Computed values

| Compound | Space group | Case | Functional | Result |
|---|---|---|---|---|
| In2GaP3 | Imm2 | - | PBEsol | largest P–ligand distance in the first coordination shell 2.545 Å |
| hexagonal-diamond Ge | P63/mmc | +1.2% biaxial strain in the (0001) plane | SevenNet-l3i5 (machine-learned potential) | strain energy per atom 2.072 meV/atom; direction-averaged in-plane stress σ<sub>ip</sub> (positive for tension) 1.133 GPa |
| orthorhombic Sn<sub>2</sub>Ni<sub>2</sub>Cu<sub>3</sub>Ag | Amm2 | - | PBE | unit-cell edge length a 4.389 Å; lattice parameter b 5.692 Å; c 9.461 Å; ρ<sub>calc</sub> 9.180 g/cm³; mean nearest-neighbor separation 2.643 Å |
| tetragonal iridium(IV) oxide (IrO<sub>2</sub>) | P4<sub>2</sub>/mnm | -0.75% biaxial strain in the (001) plane | PBEsol | frequency of the lowest Γ-point optical mode (negative values denote imaginary frequencies) 166.2 1/cm |